{"formula": "TS of the gas-phase protonolysis VOCl3 + (CH3)2NNH2 → VO(CH3N(CH3)NH)Cl2 + HCl", "case": "singlet path", "xc": "ωB97X-D3(BJ)", "distance between the H and Cl atoms of the bond being made [Å]": 1.70, "Mayer bond index for the forming H-Cl bond": 0.45}